Calculated properties

1. tetragonal BaMg2Bi2 (101) surface [#139], 4.4 Å film: HSE06 hybrid DFT calculated band-gap energy 1.13 eV
2. monoclinic SnGeSe3 [#14], ultrathin sheet, 1 layer: DFT-LDA calculated band-gap energy 1.44 eV